Crystal  Symmetry  Case  measured  Theory  Remark  Result
orthorhombic Cr$_4$FeMgO$_8$  Imm2  +0.75% uniaxial strain along [100]  -  PBE  -  volume per atom 11 Å³ per atom
tetragonal VMgPCl  P4/mmm  -2.25% biaxial strain in the (001) plane  -  LDA (VWN)  doubtful  DOS near E$_F$ (about ±0.4 eV) 0.701 states/eV per atom
Sn2HfSiO8  Cmm2  -  -  PBE0  -  calculated band gap E$_g$ 4.6 eV
Ge  -  ultrathin sheet  -  PBEsol  -  mean nearest-neighbor separation 2.331 Å; z$_{max}$ − z$_{min}$ of the atomic positions 0.000 Å; length of lattice vector a 4.037 Å; mean Ge-site bond distance (CN = 3) 2.331 Å
GeSi7C8  P3m1  -  -  r2SCAN  -  hole conductivity effective mass (directional harmonic mean) 0.605 m0; VRH shear modulus G 196.5 GPa; E$_{Hill}$ 455.6 GPa; second-order elastic constant C$_{11}$ 512.1 GPa; second-order elastic constant C$_{12}$ 107.7 GPa
HfZrTi2O8  C222  -  -  PBEsol  -  average electron effective mass 0.75 m0
hexagonal Al$_6$NbTa  P$\bar{6}$m2  -  -  PBEsol  -  volume per atom 16 Å³ per atom
hexagonal TaVC$_2$  P$\bar{6}$m2  -  -  MACE-MPA-0 (machine-learned potential)  without LO-TO splitting  highest phonon wavenumber at q = 0 (without LO–TO splitting) 595 1/cm
CsTlHfF6  P3m1  -  -  WC  -  hole conductivity effective mass (directional harmonic mean) 2.371 m0; VRH shear modulus G 9.78 GPa; E$_{Hill}$ 26.65 GPa; second-order elastic constant C$_{11}$ 45.59 GPa; second-order elastic constant C$_{12}$ 31.93 GPa
tetragonal CrN  I4/mmm  +1% biaxial strain in the (001) plane  unstrained CrN (NaCl type): ordered moment 2.4 μB (for Cr, low temperature, neutron diffraction)  PBE  -  maximum local spin moment 2.127 Bohr magnetons
WMoS4  P-6m2  +2.4% biaxial strain in the (0001) plane  -  PBE+D3(BJ)  -  strain perpendicular to the (0001) plane -0.772 %
orthorhombic SnSi$_3$  Fmm2  -  -  PET-OMat-S (machine-learned potential)  -  VRH shear modulus G 32.79 GPa; E$_{Hill}$ 83.90 GPa
monoclinic ZrHfCo$_4$Si$_4$  C2/m  -1% uniaxial strain along [100]  -  PBE  -  DOS near E$_F$ (about ±0.2 eV) 0.524 states/eV per atom
VSi5C6  P3m1  -  -  PBE  -  D$_{calc}$ 3.409 g cm⁻³; mean nearest-neighbor separation 1.898 Å; length of lattice vector a 3.099 Å; lattice parameter c 15.43 Å; mean V-site bond distance (CN = 4) 1.969 Å
orthorhombic NiCoTiY  Pmc2$_1$  -  -  PBE  -  E$_{form}$ -0.2 eV atom⁻¹
tetragonal TiPbO$_2$Te  P4/mmm  -  -  MACE-MPA-0 (machine-learned potential)  -  bulk modulus K 69 GPa
SrAl2HfO6  P4/mmm  -  -  SCAN  -  calculated band gap E$_g$ 2.5 eV
antifluorite Ir$_2$P  -  -  -  WC  -  DOS near E$_F$ (about ±0.2 eV) 0.299 states/eV per atom; average v$_F$ 9.903 10⁵ m/s
hexagonal Mo$_3$WSe$_8$  P$\bar{6}$m2  -  -  LDA  -  calculated lowest direct bandgap 1.300 eV
orthorhombic CuSrBaO$_3$  Imm2  -0.75% biaxial strain in the (001) plane  -  PBEsol  -  length of lattice vector a 3.633 Å; b-axis lattice constant 3.998 Å; lattice parameter c 12.81 Å; D$_{calc}$ 6.005 g cm⁻³; mean nearest-neighbor separation 2.152 Å; shortest O–neighbor distance in the first coordination shell 1.905 Å
alpha-LiH$_2$N  I$\bar{4}$  at 4 GPa  -  PBEsol  -  change in cell volume -10.43 %
tetragonal MnCaSe$_2$  I4$_1$/amd  -  -  HSE06  -  calculated lowest direct bandgap 2.916 eV; maximum local spin moment 4.541 Bohr magnetons
tetragonal Co$_8$PN  P$\bar{4}$2m  -  -  PET-OMat-S (machine-learned potential)  -  volume per atom 12 Å³ per atom
trigonal Ga$_2$B$_2$N$_3$P  P3m1  -  -  PBE  -  calculated band gap E$_g$ 0.9 eV